Simulation summary

the conversion of adsorbed Ti(N(CH3)2)2(NH3)Cl2 into adsorbed Ti(N(CH3)2)2(NH2)Cl2 plus adsorbed H on the (100) surface of TiN terminated by both N and Ti was studied in harmonic transition-state theory on RPBE//rev-vdW-DF2, where its log10 of the forward rate constant in s⁻¹ at 200 °C equals -1.7, its log10 of the forward rate constant in s⁻¹ at 300 °C equals 0.7, its log10 of the forward rate constant in s⁻¹ at 400 °C equals 2.4 and its 300 °C reverse rate constant per site at unit coverages, log10(k/s⁻¹) equals 3.8.
Within harmonic transition-state theory on optB88-vdW//rev-vdW-DF2, the loss of one I atom from adsorbed SiI3N(CH3)2 to the Si/Ti-terminated Ti5Si3(0001) surface, leaving SiI2N(CH3)2* and I* (remark: the same calculation in rev-vdW-DF2 missed its lab check on barriers; the program warned about an electronic state; it probably has a faster way to split; the saddle is mainly another motion than the bond's breaking) is found to have a log10 of the forward rate constant in s⁻¹ at 200 °C of 11.8, a log10 of the forward rate constant in s⁻¹ at 300 °C of 11.9, a log10 of the forward rate constant in s⁻¹ at 400 °C of 11.9, a 300 °C reverse rate constant per site at unit coverages, log10(k/s⁻¹) of -21.3 and a log10 of the reactive sticking coefficient at 300 °C of 0.0.
Within ωB97M(2) with measured sublimation enthalpies and rev-vdW-DF2's formation energy of the solid, the reaction MoF6(g) + 7/2 SiH2I2(g) → MoSi2(s) + 3/2 SiF4(g) + 7 HI(g) (remark: the same calculation in ωB97M-V missed its lab check) is found to have a heat of reaction at 298 K (ΔH) of -5.44 eV.
Within transition-state theory on r2SCAN+rVV10, the reaction Si-N + CH3OH → Si-OCH3 + H-N of one molecule with one Si-N bond in Si2N2O in the amorphous state (one typical site, r(Si–N) = 1.69 Å, CN of attacked Si = 1 O + 3 N, CN of leaving N = 3 Si, θ(Si–N–Si) = 90°, 156° from the reacting bond) (remark: not checked against measurements; a learned potential made the glass; other bonds change too; includes the molecule's move from another atom, where it may react more easily; the attacked bond doesn't fully break; no tunnelling or back reaction) is found to have a lg A at 25 °C (prefactor A in s⁻¹, incl. ZPVE contribution) of 14.8, a decadic logarithm of the rate coefficient in s⁻¹ for a molecule in the site neighbouring the bond at 400 °C of 1.0, a lg A at 400 °C (prefactor A in s⁻¹, incl. ZPVE contribution) of 13.8, a decadic logarithm of the rate coefficient in s⁻¹ for a molecule in the site neighbouring the bond at 900 °C of 6.2 and a lg A at 900 °C (prefactor A in s⁻¹, incl. ZPVE contribution) of 13.5.
An O atom (bonded to 2 In and 1 Ga; 3.96 Å from the defect) at an O vacancy holding one H (charge +1; as H on metal; the missing O was bonded to 2 In and 2 Ga; nearest metals Ga at 1.9 Å, Ga at 2.4 Å, In at 2.4 Å, In at 2.8 Å and In at 3.4 Å) in a-In–Ga–Zn–O with cation ratio In:Ga:Zn = 2:3:1 was studied in LAK on r2SCAN geometries (remark: such values missed their lab check; a learned potential made the glass), where its ¹⁷O QCC (C_Q) equals 3.63 MHz.
An O atom (bonded to 1 Ga and 2 Zn; 2.92 Å from the defect) at an O vacancy with one H 3.5 Å away (charge -1; as H on metal; the missing O was bonded to 1 In and 2 Ga; the metals nearest to the vacant site are In at 1.5 Å, Ga at 1.7 Å, In at 2.6 Å, Ga at 2.9 Å and Ga at 3.2 Å) in a-In–Ga–Zn–O with cation ratio In:Ga:Zn = 1:2:1 was studied in LAK on r2SCAN geometries (remark: such values missed their lab check; a learned potential made the glass; metals trap two of the electrons, and in HSE06 such forms are almost never as stable as charge +1; the sign means little, as η is near 1), where its ¹⁷O QCC (C_Q) equals 3.98 MHz.
Within ωB97M-V//ωB97X-D3(BJ), the gas-phase protolysis Ir(NH2)F5 + NH3 → Ir(NH2)2F4 + HF (remark: this method missed its lab check on transition metals' reaction enthalpies; strong spin-orbit coupling is left out) is found to have a Δ_rH(298 K) of -81.2 kJ/mol, a Gibbs free energy of the products relative to the reactants at 100 °C and 1 bar of -76.7 kJ/mol, a Gibbs free energy of the products relative to the reactants at 200 °C and 1 bar of -75.8 kJ/mol, a Gibbs free energy of the products relative to the reactants at 300 °C and 1 bar of -75.3 kJ/mol and a Gibbs free energy of the products relative to the reactants at 400 °C and 1 bar of -74.9 kJ/mol.
Mg on Si's site next to interstitial Li in α-quartz SiO2 [P3221] (charge +1, spin 1, about C2 symmetry) was studied in hybrid DFT (HSE06) (remark: the ground state is unsure), where its net unpaired spin on all lithium atoms combined equals 0.00 electrons, its net unpaired spin on all magnesium atoms combined equals 0.00 electrons, its net unpaired spin on all oxygen atoms combined equals 2.03 electrons and its net unpaired spin on all silicon atoms combined equals -0.03 electrons.
one Hf atom on free-standing monolayer 1H-MoS2 with Re in place of one Mo was studied in HSE06+rVV10 on r2SCAN+rVV10 geometries (remark: not checked against measurements), where its through-sheet diffusion barrier from where the atom lands equals 1.15 eV.
a single zinc solute atom on a substitutional site 0.3 Å below the (10-11) surface of ruthenium was studied in BEEF-vdW on rescaled rev-vdW-DF2 geometries (remark: the same calculation in rev-vdW-DF2 missed its lab check on pure metals), where its substitution energy of Zn for Ru relative to bulk Zn and bulk Ru equals -0.71 eV and its E_segr from a like site at 4.4 Å depth to this site (negative if exothermic) equals -1.14 eV.
Ag substituting for Mg (AgMg) in B1 magnesium oxide (spin magnetic moments of 1 and 0 μB in charge states 0 and -1, respectively) was studied in DFT (r2SCAN), where its ΔQ (0/-1) equals 1.33 amu^½ Å and its max. atomic displacement, 0/-1 equals 0.12 angstrom.
Within r2SCAN ΔSCF on r2SCAN+rVV10 geometries, a surface Rh atom (bonded to 9 Rh, and to N of the adsorbate; 0.1 Å above the adsorbate-free surface's top heavy atom; one of 2 alike) beside the adsorbed product of the step SiMe3* → SiMe2* + Me* (earlier: SiMe3(NMe2) dissociates at its bond to NMe2) on adsorbate-free Rh(111) (at a coverage of 1.01/nm²) (remark: its lab check passed, but had no case like this; the product may have lower forms) is found to have a Rh 3d5/2 binding energy (referenced to the Fermi level, calibrated to one measured line) of 307.14 eV, an E_B(Rh 3d5/2) − E_B(substrate Rh 3d5/2) of -0.08 eV, a Rh 3d5/2 core-level shift excluding final-state screening, relative to the same line of the substrate of -0.26 eV and a final-state contribution to the Rh 3d5/2 core-level shift relative to the substrate peak of 0.18 eV.